First-principles data

Compound  Space group  Theory  E_form [eV atom⁻¹]
Bi₆Se₅  C2/m  DFT-r2SCAN  -0.2